First-principles data

amorphous Al<sub>2</sub>O<sub>3</sub> with 7.2×10¹⁴ OH/cm², inhibitor layer of hexamethyldisilazane (bound by SiMe3(NHSiMe3) + H* → SiC3H9* + SiC3H11N), 1.11 nm² of surface per supercell by ωB97M-V//r²SCAN+rVV10 (remark: r2SCAN+rVV10 missed its lab check on layers' densities and losses; one patch of a glass that a learned potential made; the slab has a lower form; this layer may not form) → number of molecules per unit area at saturation (until sites run out or further molecules gain over 0.5 eV less than the first) 2.7 molecules per nm²
amorphous SiO<sub>2</sub> with a methylated surface, used as a model of SiOCH, having 2.8 Si-CH<sub>3</sub> and 1.4 OH per square nanometer, inhibitor layer of methanesulfonic acid (bound by MeSO3H + OH* → CH3SO3* + H2O), 1.45 nm² of surface per supercell by rev-vdW-DF2//r²SCAN+rVV10 (remark: r2SCAN+rVV10 missed its lab check on layers' densities and losses; another form might fill its gaps; one patch of a glass that a learned potential made; the slab may have a lower form) → number of molecules per unit area at saturation (until sites run out or further molecules gain over 0.5 eV less than the first) 0.7 molecules per nm²
amorphous HfO2 with 6.7 OH per nm², inhibitor layer of pyridine (bound by pyridine → pyridine*), 1.19 nm² cell by optB88-vdW//r²SCAN+rVV10 (remark: r2SCAN+rVV10 missed its lab check on layers' densities and losses; one more molecule would fit; one patch of a glass that a learned potential made; this layer may not form) → number of molecules per unit area at saturation (until sites run out or further molecules gain over 0.5 eV less than the first) 1.7 molecules per nm²
clean (110) surface of tungsten, inhibitor layer of butylamine (bound by BuNH2 → C4H10N* + ½ H2), 1.48 nm² of surface per supercell by RPBE//r²SCAN+rVV10 (remark: r2SCAN+rVV10 missed its lab check on layers' densities and losses; this form may be reached only by further steps) → number of molecules per unit area at saturation (until sites run out or further molecules gain over 1.1 eV less than the first) 5.4 molecules per nm²